compound; space group; case; functional; remark; result; measured
monoclinic Ti5VC3; No. 12; -; r2SCAN; -; volume 13 Å³ per atom; -
orthorhombic ScInO3; No. 73; -; HSE06; -; "calculated minimum direct band gap 4.01 eV; calculated band gap in the presence of spin-orbit coupling 4.01 eV"; -
Pd6CuTe; C2/m; -; r2SCAN; -; ΔHf -0.2 eV/atom; -
tetragonal thallium indium diselenide; -; -; r2SCAN; -; optical dielectric constant calculated with r2SCAN 8.43; -
monoclinic Li2HfTe3 (001) surface; No. 12; -; r2SCAN+rVV10; -; ionisation energy 3.9 eV; -
monoclinic vanadium sesquioxide; -; -; r2SCAN+U; -; "highest magnetic moment on any atom 1.46 μ_B; saturation magnetic polarisation Js 0.00 T; min(E_non-FM) − EFM -28 meV per magnetic atom"; ordered moment = 1.2 μB (monoclinic, for V, antiferromagnetic phase)
orthorhombic Ba2BiRhO5; No. 63; -; HSEsol; -; calculated band-gap energy 1.0 eV; -
orthorhombic In2VO5; No. 33; -; r2SCAN+U; -; ΔHf -2.1 eV/atom; -
orthorhombic Li4Ta3Mo4Re3N16 (101) surface; No. 38; -; r2SCAN; may be polar; specific surface energy 2.3 J/m²; -
cubic Mg4Ir7Si6 (211) surface; No. 229; -; r2SCAN; -; specific surface energy 1.7 J/m²; -
HfTi2Al; Cmcm; (001) surface; r2SCAN; -; electron work function 4.4 eV; -
tetragonal trimanganese silicide; No. 86; -; r2SCAN; -; ΔHf -0.2 eV/atom; Mn3Si (Fm-3m): formation enthalpy = -25.6 kcal/mol (298 K)
rhombohedral Hf3N2 (10-14) surface; No. 160; -; r2SCAN; -; specific surface energy 1.8 J/m²; -
cubic Cd4Al6O13; No. 217; -; HSE06; -; calculated band-gap energy 3.9 eV; -
orthorhombic CsCu3Co4Ge2O12; No. 38; -; r2SCAN+U; -; "calculated density 5.53 g cm⁻³; formation energy ΔEcp relative to the most competing phases 6 meV atom⁻¹"; -
orthorhombic barium indate; No. 62; -; r2SCAN+U; -; net magnetic moment μ 0.0 μB/atom; -
tetragonal La3InAs3; No. 129; -; r2SCAN; -; ΔHf -1.6 eV/atom; -
rhombohedral Ta3C2; No. 167; neutral Ta vacancy; r2SCAN with the RPA's correction; -; vacancy formation energy for the most electropositive element with RPA correction 4.64 eV; -
tetragonal Zn3BeAl8O16; No. 115; -; HSE06; -; calculated band-gap energy 6.4 eV; -
monoclinic RbGa3Te4; No. 10; -; r2SCAN+rVV10; -; B0 20 GPa; -
Mg5Ta4O15; P1; -; r2SCAN; -; volume 11 Å³ per atom; -
KTiOF3; R3; -; HSE06; -; net magnetic moment μ 0.0 μB/atom; -
CsYS2; R-3m; -; HSE06; -; calculated band-gap energy 3.1 eV; -
monoclinic CuHg8Cd7O16 (010) surface; No. 12; -; r2SCAN; may be polar; specific surface energy 0.8 J/m²; -
triclinic Ir6Pt2B8IBr2 (001) surface; No. 2; -; the study of adsorption in HSE06 (starting from r2SCAN's structures); -; ΔE_H* (HSE06) -0.37 eV; -
Ag3Ta4O12; Im-3; -; r2SCAN; -; B0 202 GPa; -
scheelite-type AgTcO4; I41/a; -; r2SCAN; -; ΔHf -1.2 eV/atom; -
RbPtBi; I4/mmm; -; r2SCAN+rVV10; -; net magnetic moment μ 0.0 μB/atom; -
tetragonal Na2CuSbS4; No. 121; -; r2SCAN+rVV10; -; ΔHf -0.7 eV/atom; -
rhombohedral SrPd7BrF15; No. 146; -; r2SCAN0; -; volume 14 Å³ per atom; -
rhombohedral Rh3S8; No. 148; -; r2SCAN; -; volume 17 Å³ per atom; -
SrCu2O4; Fmmm; -; HSE06; -; volume 14 Å³ per atom; -